Computed values

When GeSb4Se7 in #164 is calculated with rev-vdW-DF2, the modulus of rigidity (Hill average) is 26.54 GPa, the isotropic Young's modulus in the Voigt–Reuss–Hill (VRH) scheme is 65.44 GPa, the C11 is 93.12 GPa, the C12 is 24.11 GPa, the C13 is 25.20 GPa and the C33 is 48.67 GPa. When C6H6Te6 in #14 is calculated with rVV10, the modulus of rigidity (Hill average) is 5.37 GPa, the isotropic Young's modulus in the Voigt–Reuss–Hill (VRH) scheme is 14.31 GPa and the Poisson's ratio (Hill) is 0.331. We ran SevenNet-0 (machine-learned potential) on SrCd2F6 in #12 and found that its modulus of rigidity (Hill average) is 14.68 GPa, its isotropic Young's modulus in the Voigt–Reuss–Hill (VRH) scheme is 39.33 GPa, its Poisson's ratio (Hill) is 0.340, its vL (polycrystal) is 3.728 km/s, its aggregate shear-wave velocity VS is 1.838 km/s and its θD from elastic constants is 234.0 K. We ran GGA-PBEsol on ScGa2YN4 in #25 and found that its modulus of rigidity (Hill average) is 41.79 GPa, its isotropic Young's modulus in the Voigt–Reuss–Hill (VRH) scheme is 114.6 GPa, its Poisson's ratio (Hill) is 0.371, its vL (polycrystal) is 6.367 km/s and its aggregate shear-wave velocity VS is 2.881 km/s. We ran r2SCAN+D3(BJ) on C10F22 in #2 and found that its modulus of rigidity (Hill average) is 4.85 GPa, its isotropic Young's modulus in the Voigt–Reuss–Hill (VRH) scheme is 12.70 GPa and its Poisson's ratio (Hill) is 0.309. We ran HSE06 hybrid DFT on NbCu7 in #225 (remark: doubtful) and found that its modulus of rigidity (Hill average) is 40.90 GPa, its isotropic Young's modulus in the Voigt–Reuss–Hill (VRH) scheme is 110.5 GPa, its C11 is 150.5 GPa, its C12 is 109.3 GPa, its C44 is 64.48 GPa and its Poisson's ratio (Hill) is 0.350. When Cs2KRbS6 in Cm is calculated with PET-OMAD-S (machine-learned potential), the modulus of rigidity (Hill average) is 8.56 GPa, the isotropic Young's modulus in the Voigt–Reuss–Hill (VRH) scheme is 21.69 GPa, the Poisson's ratio (Hill) is 0.268, the vL (polycrystal) is 2.897 km/s, the aggregate shear-wave velocity VS is 1.632 km/s and the θD from elastic constants is 173.7 K. We ran MACE-MPA-0 (machine-learned potential) on Sr3Ta2ZrO9 in #164 and found that its modulus of rigidity (Hill average) is 68.46 GPa, its isotropic Young's modulus in the Voigt–Reuss–Hill (VRH) scheme is 180.5 GPa, its C11 is 250.6 GPa, its C12 is 111.8 GPa, its C13 is 132.4 GPa and its C33 is 235.0 GPa.